{"compound": "amorphous InGaZnO4", "system": "Ga atom (neighbours O at 1.81, 1.86 and 1.88 Å; H at 1.58 Å; nearest metal Ga at 3.17 Å; 1.58 Å from the defect) at an O vacancy holding one H (charge +1; as H on metal; the missing O was bonded to 1 In, 1 Ga and 1 Zn; nearest metals Ga at 1.8 Å, Zn at 2.1 Å, In at 2.4 Å, Zn at 3.0 Å and Ga at 3.5 Å)", "method": "HSE06 on r2SCAN geometries", "remark": "such values missed their lab check; a learned potential made the glass; includes a lasting rearrangement of the glass", "⁷¹Ga quadrupole coupling C_Q (eQV_zz/h) [MHz]": -12.9, "electric-field-gradient (EFG) asymmetry η": 0.63}
{"compound": "non-crystalline Ga2O3", "system": "Ga atom (bonded to 5 O; 3.57 Å from the defect) at an O vacancy (charge 0; the missing O was bonded to 3 Ga; nearest metals Ga at 1.5 Å, Ga at 1.7 Å, Ga at 2.2 Å, Ga at 3.3 Å and Ga at 3.5 Å)", "method": "HSE06 on r2SCAN geometries", "remark": "such values missed their lab check; a learned potential made the glass", "⁷¹Ga quadrupole coupling C_Q (eQV_zz/h) [MHz]": 8.5}
{"compound": "amorphous In-Ga-Zn oxide (In:Ga:Zn = 1:3:2)", "system": "Ga atom (bonded to 5 O; 3.42 Å from the defect) at an O vacancy holding one H (charge -1; as H on metal; the missing O was bonded to 1 In, 1 Ga and 2 Zn; nearest metals Zn at 1.4 Å, Ga at 1.6 Å, Zn at 2.3 Å, In at 2.4 Å and Ga at 3.4 Å)", "method": "LAK on r2SCAN geometries", "remark": "such values missed their lab check; a learned potential made the glass; it may ionize in a larger cell; metals trap two of the electrons, and in HSE06 such forms are almost never as stable as charge +1", "⁷¹Ga quadrupole coupling C_Q (eQV_zz/h) [MHz]": 9.5}
{"compound": "a-In–Ga–Zn–O with cation ratio In:Ga:Zn = 1:3:6", "system": "Ga atom (neighbours O at 1.78, 1.80 and 1.85 Å; H at 1.78 Å; nearest metal Zn at 3.04 Å; 1.78 Å from the defect) at an O vacancy holding one H (charge -1; as H on metal; the missing O was bonded to 1 Ga and 3 Zn; nearest metals Ga at 1.8 Å, Zn at 1.9 Å, Zn at 2.2 Å, Zn at 2.6 Å and Zn at 3.3 Å)", "method": "HSE06 on r2SCAN geometries", "remark": "such values missed their lab check; a learned potential made the glass; metals trap two of the electrons, and in HSE06 such forms are almost never as stable as charge +1", "⁷¹Ga quadrupole coupling C_Q (eQV_zz/h) [MHz]": 28.9, "electric-field-gradient (EFG) asymmetry η": 0.83}
{"compound": "amorphous In-Ga oxide (In:Ga = 1:1)", "system": "Ga atom (bonded to 4 O; 3.15 Å from the defect) at an O vacancy holding one H (charge +1; as H on metal; the missing O was bonded to 3 In; nearest metals In at 2.0 Å, In at 2.1 Å, In at 2.5 Å, Ga at 3.2 Å and In at 3.5 Å)", "method": "LAK on r2SCAN geometries", "remark": "such values missed their lab check; a learned potential made the glass", "⁷¹Ga quadrupole coupling C_Q (eQV_zz/h) [MHz]": 18.0}
{"compound": "amorphous Ga-Zn mixed oxide with a molar Ga-to-Zn ratio of 1:5", "system": "Ga atom (bonded to 4 O; 2.66 Å from the defect) at an O vacancy (charge +2; the missing O was bonded to 1 Ga and 3 Zn; nearest metals Zn at 2.3 Å, Zn at 2.4 Å, Ga at 2.7 Å, Zn at 2.7 Å and Zn at 3.2 Å)", "method": "LAK on r2SCAN geometries", "remark": "such values missed their lab check; a learned potential made the glass", "⁷¹Ga quadrupole coupling C_Q (eQV_zz/h) [MHz]": 22.4}
{"compound": "a-In–Ga–Zn–O with cation ratio In:Ga:Zn = 3:2:1", "system": "Ga atom (bonded to 5 O; 2.35 Å from the defect) at interstitial H (charge -1; as a hydroxyl; nearest metals Ga at 2.3 Å, Zn at 2.5 Å, Ga at 2.6 Å, In at 2.8 Å and In at 2.8 Å)", "method": "r²SCAN", "remark": "such values missed their lab check; a learned potential made the glass; metals trap two of the electrons, and in HSE06 such forms are almost never as stable as charge +1; includes a lasting rearrangement of the glass", "⁷¹Ga quadrupole coupling C_Q (eQV_zz/h) [MHz]": -4.6, "electric-field-gradient (EFG) asymmetry η": 0.45}
{"compound": "amorphous In-Ga mixed oxide with a molar In-to-Ga ratio of 1:5", "system": "Ga atom (neighbours O at 1.80, 1.93, 2.11 and 2.23 Å; H at 1.56 Å; nearest metal Ga at 2.89 Å; 1.56 Å from the defect) at interstitial H (charge -1; as H on metal; nearest metals Ga at 1.6 Å, Ga at 2.0 Å, Ga at 2.4 Å, In at 3.1 Å and Ga at 3.2 Å)", "method": "LAK on r2SCAN geometries", "remark": "such values missed their lab check; a learned potential made the glass; usually not the lowest form at this charge", "⁷¹Ga quadrupole coupling C_Q (eQV_zz/h) [MHz]": -34.4, "electric-field-gradient (EFG) asymmetry η": 0.87}
{"compound": "a-In–Ga–Zn–O with cation ratio In:Ga:Zn = 2:1:1", "system": "Ga atom (bonded to 4 O; 3.46 Å from the defect) at interstitial H (charge -1; as H on metal; nearest metals In at 1.8 Å, In at 1.9 Å, Ga at 2.8 Å, In at 3.4 Å and Ga at 3.5 Å)", "method": "LAK on r2SCAN geometries", "remark": "such values missed their lab check; a learned potential made the glass; usually not the lowest form at this charge", "⁷¹Ga quadrupole coupling C_Q (eQV_zz/h) [MHz]": -21.1}
{"compound": "a-In–Ga–Zn–O with cation ratio In:Ga:Zn = 10:1:1", "system": "Ga atom (bonded to 5 O at 1.90 to 1.97 Å), no defects, quench #3", "method": "HSE06 on r2SCAN geometries", "remark": "such values missed their lab check; a learned potential made the glass", "⁷¹Ga quadrupole coupling C_Q (eQV_zz/h) [MHz]": 15.2}
{"compound": "amorphous In-Ga-Zn oxide (In:Ga:Zn = 2:2:1)", "system": "Ga atom (bonded to 4 O at 1.84 to 1.88 Å), defect-free, quenched sample 2", "method": "LAK on r2SCAN geometries", "remark": "such values missed their lab check; a learned potential made the glass", "⁷¹Ga quadrupole coupling C_Q (eQV_zz/h) [MHz]": 9.0}
{"compound": "amorphous In-Ga mixed oxide with a molar In-to-Ga ratio of 1:2", "system": "Ga atom (bonded to 4 O; 3.76 Å from the defect) at an O vacancy (charge +2; the missing O was bonded to 1 In and 2 Ga; nearest metals In at 1.9 Å, Ga at 2.0 Å, Ga at 2.1 Å, In at 3.3 Å and In at 3.4 Å)", "method": "LAK on r2SCAN geometries", "remark": "such values missed their lab check; a learned potential made the glass; includes a lasting rearrangement of the glass", "⁷¹Ga quadrupole coupling C_Q (eQV_zz/h) [MHz]": -19.9}
{"compound": "a-In–Ga–Zn–O with cation ratio In:Ga:Zn = 1:1:4", "system": "Ga atom (bonded to 4 O; 3.81 Å from the defect) at interstitial H (charge +1; as a hydroxyl; nearest metals Zn at 2.3 Å, Zn at 2.4 Å, Zn at 2.4 Å, Zn at 2.6 Å and Zn at 2.7 Å)", "method": "r²SCAN", "remark": "such values missed their lab check; a learned potential made the glass; includes a lasting rearrangement of the glass", "⁷¹Ga quadrupole coupling C_Q (eQV_zz/h) [MHz]": -24.5, "electric-field-gradient (EFG) asymmetry η": 0.68}
{"compound": "amorphous Ga-Zn mixed oxide with a molar Ga-to-Zn ratio of 1:1", "system": "Ga atom (bonded to 4 O; 3.28 Å from the defect) at an O vacancy (charge 0; the missing O was bonded to 2 Ga and 1 Zn; nearest metals Ga at 1.4 Å, Zn at 1.8 Å, Ga at 2.1 Å, Ga at 3.3 Å and Zn at 3.3 Å)", "method": "LAK on r2SCAN geometries", "remark": "such values missed their lab check; a learned potential made the glass", "⁷¹Ga quadrupole coupling C_Q (eQV_zz/h) [MHz]": -16.2}
{"compound": "amorphous In-Ga mixed oxide with a molar In-to-Ga ratio of 3:1", "system": "Ga atom (bonded to 4 O; 3.82 Å from the defect) at an O vacancy holding one H (charge -1; as H on metal; the missing O was bonded to 4 In; nearest metals Ga at 1.6 Å, In at 2.2 Å, In at 2.3 Å, In at 2.6 Å and In at 3.7 Å)", "method": "r²SCAN", "remark": "such values missed their lab check; a learned potential made the glass; it may ionize in a larger cell; metals trap two of the electrons, and in HSE06 such forms are almost never as stable as charge +1", "⁷¹Ga quadrupole coupling C_Q (eQV_zz/h) [MHz]": 25.1, "electric-field-gradient (EFG) asymmetry η": 0.47}
{"compound": "amorphous In-Ga-Zn oxide (In:Ga:Zn = 4:2:3)", "system": "Ga atom (bonded to 4 O at 1.84 to 1.88 Å), defect-free, quenched sample 2", "method": "r²SCAN", "remark": "such values missed their lab check; a learned potential made the glass", "⁷¹Ga quadrupole coupling C_Q (eQV_zz/h) [MHz]": -8.4, "electric-field-gradient (EFG) asymmetry η": 0.89}
{"compound": "amorphous Ga-Zn mixed oxide with a molar Ga-to-Zn ratio of 1:2", "system": "Ga atom (bonded to 5 O; 3.76 Å from the defect) at interstitial H (charge +1; as a hydroxyl; nearest metals Zn at 2.5 Å, Zn at 2.5 Å, Zn at 2.7 Å, Zn at 2.9 Å and Zn at 3.2 Å)", "method": "HSE06 on r2SCAN geometries", "remark": "such values missed their lab check; a learned potential made the glass; includes a lasting rearrangement of the glass", "⁷¹Ga quadrupole coupling C_Q (eQV_zz/h) [MHz]": -11.1}
{"compound": "amorphous In-Ga mixed oxide with a molar In-to-Ga ratio of 2:1", "system": "Ga atom (bonded to 5 O; 3.33 Å from the defect) at an O vacancy holding one H (charge +1; as H on metal; the missing O was bonded to 2 In and 1 Ga; nearest metals In at 1.9 Å, In at 2.1 Å, Ga at 2.6 Å, Ga at 3.1 Å and Ga at 3.3 Å)", "method": "LAK on r2SCAN geometries", "remark": "such values missed their lab check; a learned potential made the glass", "⁷¹Ga quadrupole coupling C_Q (eQV_zz/h) [MHz]": -23.7}